Compound, Symmetry, Case, Theory, Result
rhombohedral HfNb₂TiSi₄, "R3m, No. 160", "neutral Hf vacancy (V(Hf)), periodic cell with 32 atoms", r2SCAN meta-GGA, density of states within about 0.4 eV of the Fermi level 0.531 states/eV per atom
Bi2Sb2Se3Te3, -, "neutral Te-on-Se antisite (next to 3 Bi and 3 Sb) in a sheet, 20-atom cell", DFT (PBE), height between the outermost atoms 7.420 Å; mean outward shift of the defect site's first shell of neighbours 0.083 Å; largest shift of a host atom 0.162 Å